| crystal | space group | system | method | remark | ΔE$_{f}$ [eV] |
|---|---|---|---|---|---|
| RbKAuSb | P21/m | neutral K vacancy, 32-atom cell, from the pure elements | MS-PBEl | doubtful: it includes the strain energy of another functional's geometry | 1.30 |